Relaxed structures from a DFT study of the reaction Si3H8* → SiH3SiH2SiH2* + H* on Si-terminated NbSi2(10-12) precovered with 9.1 Cl per nm²

They can include metastable forms and reference structures, such as a clean host or a free molecule. Learned potentials proposed many of the starting structures, and made any amorphous part.

A slab (Cl14Nb27Si60), relaxed in rev-vdW-DF2 with the first 45 atoms held:
101
Lattice="14.3393 0 0 -4.658 10.7008 0 0 0 27.5" pbc="T T F"
Si 10.837 1.617 6
Si 6.56 2.243 6.037
Si -0.275 5.184 6
Si 9.787 5.81 6.037
Si 2.952 8.751 6
Si -1.325 9.377 6.037
Si 13.782 0.504 6.487
Si 2.67 4.071 6.487
Si 5.897 7.638 6.487
Nb 8.364 0.541 6.881
Si 4.105 1.081 6.863
Nb 11.592 4.108 6.881
Si 7.332 4.648 6.863
Nb 0.479 7.674 6.881
Si 10.559 8.215 6.863
Nb 0.284 2.986 7.313
Nb 3.511 6.553 7.313
Nb 6.738 10.12 7.313
Nb 1.702 0.082 7.744
Nb 4.929 3.648 7.744
Nb 8.156 7.215 7.744
Si 9.119 3.031 7.763
Si -1.993 6.598 7.763
Si 1.234 10.165 7.763
Si 12.238 1.901 8.138
Si 1.126 5.468 8.138
Si 4.353 9.035 8.138
Si 6.803 2.023 8.588
Si 2.526 2.649 8.626
Si 10.03 5.59 8.588
Si 5.753 6.216 8.626
Si -1.082 9.157 8.588
Si 8.981 9.783 8.626
Si 9.748 0.911 9.076
Si -1.364 4.478 9.076
Si 1.863 8.045 9.076
Nb 4.331 0.947 9.47
Si 0.071 1.487 9.451
Nb 7.558 4.514 9.47
Si 3.298 5.054 9.451
Nb 10.785 8.081 9.47
Si 6.525 8.621 9.451
Nb 10.589 3.393 9.901
Nb -0.523 6.96 9.901
Nb 2.704 10.526 9.901
Nb 12.019 0.492 10.334
Si 5.083 3.45 10.322
Nb 0.889 4.066 10.321
Si 8.308 7.02 10.326
Nb 4.12 7.639 10.339
Si -2.813 10.573 10.325
Si 8.208 2.282 10.705
Si 11.415 5.873 10.673
Si 0.304 9.434 10.669
Si 2.725 2.447 11.2
Si 12.833 3.094 11.215
Si 5.934 6.02 11.243
Si 1.751 6.695 11.245
Si 4.965 10.24 11.245
Si 9.197 9.559 11.26
Si 5.737 1.334 11.731
Si 8.908 4.943 11.738
Si -2.223 8.476 11.776
Nb 0.32 1.387 11.96
Nb 3.535 4.942 11.957
Nb 6.773 8.5 11.969
Si 10.379 1.864 12.095
Si -0.839 5.457 12.053
Si 2.465 9.028 12.101
Nb 3.36 0.225 12.378
Nb 6.576 3.781 12.416
Nb 9.833 7.306 12.43
Nb 11.191 4.459 12.843
Nb 0.037 7.992 12.809
Si 12.378 0.711 12.896
Nb 7.976 0.852 12.914
Si 1.219 4.524 12.876
Si 4.214 2.769 13.095
Si 4.534 8.602 13.128
Si 7.419 6.389 13.241
Si -3.616 9.911 13.254
Si 8.871 3.177 13.439
Si 0.932 10.269 13.494
Si -2.106 6.796 13.652
Si 12.618 2.716 14.121
Cl 0.622 2.741 14.216
Cl 7.425 9.732 14.176
Cl 3.595 6.186 14.335
Si 1.333 6.404 14.361
Cl 3.377 1.565 14.717
Cl 6.507 4.99 14.746
Cl 8.981 7.095 14.858
Cl 6.411 0.8 15.067
Cl 9.863 4.035 15.149
Cl 9.45 0.45 15.36
Cl -3.65 9.868 15.364
Si 4.473 9.03 15.458
Cl 12.532 2.063 16.125
Cl 0.958 5.585 16.252
Cl 2.74 8.73 16.542
Cl 5.941 8.217 16.653
